Simulation summary

Crystal; Space group; Theory; Result
tetragonal KAg₂P (potassium silver phosphide); I4/mmm, tetragonal; DFT-r2SCAN; clamped-ion dielectric permittivity ε(∞) 9.01
trigonal CaMg₂Sb₂ (calcium magnesium antimonide); P3̄m1, trigonal; DFT-r2SCAN; "clamped-ion dielectric permittivity ε(∞) 8.89; lowest optical phonon frequency at Γ 80 cm^-1; maximum zone-center phonon frequency with LO-TO splitting 262 cm^-1; mean infrared-active phonon frequency 164 cm^-1"
CsSnIBr2; P4/mbm; DFT-r2SCAN; clamped-ion dielectric permittivity ε(∞) 6.50
tetragonal Ba₂ZrN₂Cl₂; I4/mmm, tetragonal; DFT-r2SCAN; clamped-ion dielectric permittivity ε(∞) 5.78
orthorhombic K₂PtAs₂ (potassium platinum arsenide); Cmcm, orthorhombic; DFT-r2SCAN; clamped-ion dielectric permittivity ε(∞) 6.30
NaPt2Se3; R-3m; DFT-r2SCAN; clamped-ion dielectric permittivity ε(∞) 10.70
orthorhombic Cs₂TlVO₄ (cesium thallium vanadium oxide); Imm2, orthorhombic; DFT-r2SCAN; "clamped-ion dielectric permittivity ε(∞) 3.52; lowest optical phonon frequency at Γ -28 cm^-1; maximum zone-center phonon frequency with LO-TO splitting 881 cm^-1"
smirnite (Bi₂O₂(TeO₃)); -; DFT-r2SCAN; clamped-ion dielectric permittivity ε(∞) 5.10
orthorhombic Bi₂O₂S; Pnnm, orthorhombic; DFT-r2SCAN; clamped-ion dielectric permittivity ε(∞) 9.39
orthorhombic Li₄(CN₂)F₂; Pmna, orthorhombic; DFT-HSE06; "clamped-ion dielectric permittivity ε(∞) 2.29; lowest optical phonon frequency at Γ 131 cm^-1; maximum zone-center phonon frequency with LO-TO splitting 2121 cm^-1"
PbFCl-type BaBrF; -; DFT-r2SCAN; "clamped-ion dielectric permittivity ε(∞) 3.06; lowest optic-mode frequency ω_opt,min 75 cm^-1; highest vibrational frequency 322 cm^-1"
cubic TlInSe₂ (thallium indium selenide); Fd3̄m, cubic; DFT-r2SCAN; clamped-ion dielectric permittivity ε(∞) 14.82